Calculated properties

Formula	Space group	Method	Result
Mg₂Zn₃CdSe₂Te₄	C2	vdW-DF2	volume 32 Å³ per atom
HfTaNbMo₃	Cmm2	PET-MAD-S 1.6 (machine-learned potential)	bulk modulus 155 GPa